With r²SCAN, we obtain for interstitial O near the interface of Al2O3 on cation-terminated In0.5Ga0.5As(001) (6.0 Å into the In0.5Ga0.5As from interface 2, the lower cation-terminated (001) face of In0.5Ga0.5As against Al2O3, bonded to 1 As + 1 Ga + 1 In at charge +2, bonded to 2 Ga + 2 In at charge -2) (remark: one site in one model; shallow levels aren't counted) a thermodynamically stable charge state for all Fermi levels in the In₀.₅Ga₀.₅As gap of 0.00 e.